DFT results

PtCo5Si3 (space group Amm2) | GGA-PBEsol | calculated band gap: 0.0 eV
zinc germanium nitride (space group P2₁/c, #14) | HSEsol | calculated band gap: 2.7 eV; vs measured: ZnGeN2 (Pna21): band gap 3.2 eV
SrSnSb (space group R3, #146) | HSE | calculated band gap: 0.0 eV
R-phase bismuth ferrite, biaxially strained by -2.25% in the (0001) plane | GGA-PBEsol | calculated band gap: 0.9 eV
wurtzite-derived zinc silicon nitride, biaxially strained by +1% in the (001) plane | PBE0@PBE | calculated band gap: 5.4 eV
Li₂NbTaO₆ (space group R3, #146) | GGA-PBE | calculated band gap: 4.1 eV
MgZnO₂ (space group P3m1, #156), -3.6% biaxial strain in (0001), no Poisson relaxation | GGA-PBEsol | calculated band gap: 1.3 eV; vs measured: Mg0.5Zn0.5O (alloy): band gap 4.5 eV (film, metastable solid solution)
NaYZr2O6 (space group Amm2), started as Cm | HSE06@PBE | calculated band gap: 4.9 eV
CdZnO₂ (space group P3m1, #156) | PBE+D3 | calculated band gap: 0.0 eV
GaAl3As3Sb (space group Pmm2) | B3PW91 | calculated band gap: 2.0 eV
K₂NaBiF₆ (space group P4/mmm, #123) | AM05 | calculated band gap: 3.4 eV
InB2P3 (space group R3), +1% biaxial strain in the (11-20) plane | HSE06@PBE | calculated band gap: 1.1 eV